Simulation summary

[CHGNet 0.3.0+D3(BJ) (machine-learned potential)] Sb₂S₂Se (R-3m), at p = 4.5 GPa (remark: doubtful: it relaxed to a cell whose proportions differ from the given one's by over 8%): lowest zone-centre optic mode frequency (negative when imaginary) = 55.72 1/cm
[PET-OMat-S (machine-learned potential)] TaMo5Pt2 (P-4m2) (remark: without LO-TO splitting): ω_max(Γ) = 268 1/cm
[r²SCAN] RhIr₂Fe (I-4m2): volume = 13.7 Å^3/atom
[PET-OMat-S (machine-learned potential)] Sc₃CaBa₄Sb₄ (I-42m): shear modulus (VRH average) = 16.10 GPa, Hill-averaged Young's modulus = 40.27 GPa, highest phonon frequency at q = 0 for the cell used in the calculation = 213.6 1/cm, mixing enthalpy with respect to P4/nmm BaCaSb and P4/nmm BaScSb = 25.56 meV atom⁻¹, Poisson's ratio (Voigt–Reuss–Hill average) = 0.251